Computed values

- rutile SnO2(110) fluorinated to a coverage of 9.3 F atoms/nm², reaction Sn* + 4 F* + 4 HBr(g) → Sn vacancy + SnBr4(g) + 4 HF(g) at a top Sn atom (originally bonded to 5 O and 1 F), 1.29 nm² surface cell: ωB97M-V//r2SCAN+rVV10 (remark: r2SCAN+rVV10 missed its lab check on which materials etch; sensitive to the slab's thickness) overall reaction energy per atom removed 3.74 eV
- MnCl2(10-14), reaction Mn* + 2 Cl* + PF3(g) → Mn vacancy + MnCl2(PF3)(g) at a top Mn atom (originally bonded to 5 Cl), 1.58 nm² cell: HSE06-D3(BJ)//r2SCAN+rVV10 (remark: not checked against measurements) overall reaction energy per atom removed 2.71 eV
- YF3(010) + 1 YF3 unit, reaction Y* + 3 F* + CH4(g) → YF2(CH3)(g) + HF(g) at the added Y atom (originally bonded to 6 F), 1.66 nm² surface cell: HSE06-D3(BJ)//r2SCAN+rVV10 (remark: r2SCAN+rVV10 missed its lab check on which materials etch) overall reaction energy per atom removed 5.95 eV
- GaF3(01-12) (5-fold-coordinated site), reaction Ga* + 3 F* + CO(g) → Ga vacancy + GaF3(CO)(g) at a top Ga atom (originally bonded to 5 F), 2.01 nm² surface cell: rev-vdW-DF2//r2SCAN+rVV10 (remark: not checked against measurements) overall reaction energy per atom removed 3.24 eV
- LaF3(0001), reaction La* + 3 F* + 2 CH3CN(g) → La vacancy + LaF3(CH3CN)2(g) at a top La atom (originally bonded to 9 F), 1.33 nm² cell: RPBE//r2SCAN+rVV10 (remark: not checked against measurements) overall reaction energy per atom removed 2.06 eV
- HfF4 bulk (space group C2/c), etch reaction HfF4(s) + 3 Hdmae(g) → HfF(dmae)3(g) + 3 HF(g) (dmae = 2-dimethylaminoethoxide): ωB97M-V//r2SCAN+rVV10 (remark: only r2SCAN+rVV10 has a lab check's verdict) overall reaction energy per atom removed 2.47 eV
- MgCl2(10-14), reaction Mg* + 2 Cl* + CH3SH(g) → Mg vacancy + MgCl(SCH3)(g) + HCl(g) at a top Mg atom (originally bonded to 5 Cl), 1.56 nm² cell: r2SCAN+rVV10 (remark: this method missed its lab check on which materials etch) overall reaction energy per atom removed 4.29 eV
- α-PdCl2(110), reaction Pd* + 2 Cl* + en(g) → Pd vacancy + PdCl2(en)(g) (en = ethylenediamine) at a top Pd atom (originally bonded to 4 Cl), 1.55 nm² cell: r2SCAN+rVV10 (remark: not checked against measurements) overall reaction energy per atom removed 2.09 eV
- bulk ZnF2 (space group P42/mnm), etch reaction ZnF2(s) + 2 Htfac(g) → Zn(tfac)2(g) + 2 HF(g) (tfac = trifluoroacetylacetonate): HSE06-D3(BJ)//r2SCAN+rVV10 (remark: only r2SCAN+rVV10 has a lab check's verdict) overall reaction energy per atom removed 1.41 eV
- SnF4(001) facet, reaction Sn* + 4 F* + 3 SiI4(g) → Sn vacancy + SnFI3(g) + 3 SiFI3(g) at a top Sn atom (originally bonded to 6 F), 1.65 nm² surface cell: HSE06-D3(BJ)//r2SCAN+rVV10 (remark: r2SCAN+rVV10 missed its lab check on which materials etch) overall reaction energy per atom removed 0.54 eV
- α-AlF3(11-20) surface, reaction Al* + 3 F* + 3 C2H6(g) → Al vacancy + Al(C2H5)3(g) + 3 HF(g) at a top Al atom (originally bonded to 5 F), 1.39 nm² surface cell: RPBE//r2SCAN+rVV10 (remark: r2SCAN+rVV10 missed its lab check on which materials etch) overall reaction energy per atom removed 8.23 eV
- CrF3 bulk (space group R-3c), etch reaction CrF3(s) + 2 HNMe2(g) → CrF(NMe2)2(g) + 2 HF(g): RPBE//r2SCAN+rVV10 (remark: only r2SCAN+rVV10 has a lab check's verdict) overall reaction energy per atom removed 2.58 eV